lithium nitridovanadate [P-43m, #215]; DFT (r2SCAN); density 2.36 g/cm^3; cohesive energy 3.77 eV/atom; vs lab value: Li7VN4 (fluorite superstructure, P-43n): density 2.33 g/cm³ (X-ray diffraction)